Simulation summary

ωB97X-D3(BJ) run on gas-phase reaction MoH2Cp2 + Si(NH2)(OSiH3)3 → MoH(NHSi(OSiH3)3)Cp2 + H2, second reactant: a molecular model of an amino group on oxide; surface modeled: silicon oxynitride finished: length of the first reactant's molybdenum–hydrogen bond undergoing reaction = 1.67 Å, Mayer bond order of the reacting Mo-H bond in the first reactant = 0.84, Hirshfeld partial charge on the Mo atom of the first reactant = 0.35 e, bond distance d(H–N) (reactant 2, reacting bond) = 1.01 Å, Mayer bond index for the H-N bond that reacts in the second reactant = 0.93
ωB97X-D3(BJ) run on the gas-phase abstraction MoH2Cp2 + F → MoHCp2 + HF finished: length of the first reactant's molybdenum–hydrogen bond undergoing reaction = 1.67 Å, Mayer bond order of the reacting Mo-H bond in the first reactant = 0.84, Hirshfeld partial charge on the Mo atom of the first reactant = 0.35 e